With MACE-MPA-0 (machine-learned potential), we obtain for CuAgAl2S2Te2 in P1, triclinic (P1 ordering, 58% unlike pairs) an E − E(P1 order, 67% unlike pairs) of 14.31 meV/atom.